{"compound": "Al3Au2Ba", "space_group": "P6/mmm", "method": "PBEsol", "density of states within about 0.2 eV of the Fermi level [states/eV per atom]": 0.383, "shear modulus (Hill average) [GPa]": 41.44, "Young's modulus (Hill average) [GPa]": 106.7, "elastic constant C11 [GPa]": 123.0, "elastic constant C12 [GPa]": 47.64, "elastic constant C13 [GPa]": 64.50}
{"compound": "CrRh2", "space_group": "P63/mmc", "method": "HSE06", "density of states within about 0.2 eV of the Fermi level [states/eV per atom]": 0.537}
{"compound": "LaSiZn", "space_group": "Imma", "method": "HSE06", "density of states within about 0.2 eV of the Fermi level [states/eV per atom]": 0.389}
{"compound": "TaNi2Al", "space_group": "Fm-3m", "system": "on the lattice of TaNi2Ga", "method": "r2SCAN", "density of states within about 0.2 eV of the Fermi level [states/eV per atom]": 0.536, "mean Fermi velocity [10⁵ m/s]": 3.778, "largest spin moment on one atom [μB]": 0.000}
{"compound": "CSi3", "space_group": "P-6m2", "method": "HSE06", "density of states within about 0.2 eV of the Fermi level [states/eV per atom]": 0.094}
{"compound": "C2NTi3", "space_group": "I4/mmm", "method": "WC", "density of states within about 0.2 eV of the Fermi level [states/eV per atom]": 0.271}
{"compound": "CrCoNi2", "space_group": "P4/mmm", "method": "MS-PBEl", "density of states within about 0.2 eV of the Fermi level [states/eV per atom]": 0.869, "mean Fermi velocity [10⁵ m/s]": 2.950, "spin polarisation near the Fermi level [%]": 46.90, "largest spin moment on one atom [μB]": 2.117}
{"compound": "CoPt2Al4", "space_group": "R-3m", "system": "-1.2% biaxial strain in the (0001) plane", "method": "r2SCAN", "density of states within about 0.2 eV of the Fermi level [states/eV per atom]": 0.145, "energy relative to the unstrained cell [meV/atom]": 4.482, "mean in-plane stress, positive in tension [GPa]": -4.141}
{"compound": "RuTa5", "space_group": "C2/m", "method": "HSE06", "density of states within about 0.2 eV of the Fermi level [states/eV per atom]": 0.557, "shear modulus (Hill average) [GPa]": 92.81, "Young's modulus (Hill average) [GPa]": 245.4, "Poisson's ratio (Hill average)": 0.322, "longitudinal speed of sound in a polycrystal [km/s]": 4.664, "transverse speed of sound in a polycrystal [km/s]": 2.388}
{"compound": "TaRuIrAl", "space_group": "Pmmm", "method": "r2SCAN", "density of states within about 0.2 eV of the Fermi level [states/eV per atom]": 0.443, "mean Fermi velocity [10⁵ m/s]": 5.132, "Drude plasma energy (mean over directions) [eV]": 4.850, "resistivity times mean free path, ρλ (mean over directions) [10⁻¹⁶ Ω m²]": 12.32}
{"compound": "Nb2PtSi2", "space_group": "Immm", "method": "HSE06", "density of states within about 0.2 eV of the Fermi level [states/eV per atom]": 0.274, "shear modulus (Hill average) [GPa]": 117.1, "Young's modulus (Hill average) [GPa]": 299.4, "Poisson's ratio (Hill average)": 0.279, "longitudinal speed of sound in a polycrystal [km/s]": 6.311, "transverse speed of sound in a polycrystal [km/s]": 3.494}
{"compound": "AlHfNiPd", "space_group": "P6_3mc", "method": "HSE06", "density of states within about 0.2 eV of the Fermi level [states/eV per atom]": 0.439}
{"compound": "Nb3V2Cr", "space_group": "Cmmm", "system": "+3.6% biaxial strain in the (001) plane, other dimensions held", "method": "HSE06", "density of states within about 0.2 eV of the Fermi level [states/eV per atom]": 0.860, "energy relative to the unstrained cell [meV/atom]": 49.55, "mean in-plane stress, positive in tension [GPa]": 13.37}
{"compound": "AlMoN2Ti2", "space_group": "Imm2", "system": "at a pressure of 16 GPa", "method": "r2SCAN", "density of states within about 0.2 eV of the Fermi level [states/eV per atom]": 0.594}
{"compound": "Cu3Au-type Cu3Pt", "system": "under biaxial strain of -1.2% in the (001) plane", "method": "r2SCAN-L", "density of states within about 0.2 eV of the Fermi level [states/eV per atom]": 0.448, "energy relative to the unstrained cell [meV/atom]": 2.802, "mean in-plane stress, positive in tension [GPa]": -2.165}
{"compound": "Zn3Al", "space_group": "R-3m", "method": "HSE12s", "remark": "doubtful", "density of states within about 0.2 eV of the Fermi level [states/eV per atom]": 0.265, "mean Fermi velocity [10⁵ m/s]": 11.45}